Compound & Symmetry & Method & Remark & Result \\
\hline
Au1 O6 Sm3 & P$\bar{1}$ & r²SCANh & 4f moments left out & net magnetic moment 0.00 μB/atom \\
Ba3IrAu & P21/m & DFT (r2SCAN) & the magnetic order is undecided & largest atomic moment 0.03 μB; magnetisation 0.01 T; size of the spin polarisation at Fermi level 13 % \\